adsorbed H2 on hydroxylated hexagonal-phase La2O3(0001) with a hydroxyl density of 10.0 OH nm⁻², coverage 0.83 per nm², intact by rev-vdW-DF2//r²SCAN+rVV10 (remark: not checked against measurements; one of several forms of this termination; the surface is metastable, as it has a lower form) -> E_ads (negative for stable adsorption) -0.09 eV